DFT results

compound & symmetry & functional & result \\
\hline
triclinic Ag2CO3 & P1, No. 1 & PBE+D3 & net magnetization 0.0 Bohr magnetons per atom \\
Na2Gd3F11 & P1 & PBE & largest site-resolved magnetic moment 6.83 μB; μ_0M_s 0.35 T; min(E_non-FM) − E_FM 0.0 meV per magnetic atom \\
tetragonal CsZn2Sb2 (cesium zinc antimonide) & I4/mmm, No. 139 & r2SCAN+rVV10 & E_form -0.4 eV atom⁻¹ \\
LaGaN2 & I-42d & HSE06 & calculated minimum direct energy gap 3.19 eV \\
orthorhombic CuFe2S6 (copper iron sulfide) & Pmn2_1, No. 31 & PBE & E_form -0.4 eV atom⁻¹ \\
monoclinic intermetallic K4Au5Sn & Cm, No. 8 & r2SCAN & E_form -0.4 eV atom⁻¹ \\
orthorhombic YSc2O4 (yttrium scandium oxide) & Cmcm, No. 63 & PBE & net magnetization 0.0 Bohr magnetons per atom \\
orthorhombic NaHgSBr & Pmma, No. 51 & PBE & volumetric mass density 4.85 g/cm3; decomposition energy ΔE_d (compound minus competing phases) 31 meV atom⁻¹; atomization energy per atom 2.26 eV atom⁻¹ \\